DFT results

Crystal; Space group; System; Theory; Formation energy [eV]
ordered PbS0.25Se0.75; No. 25; neutral Pb-site vacancy (site 1 of 3), 32 atoms per supercell, pure elements as reference; rVV10; 2.67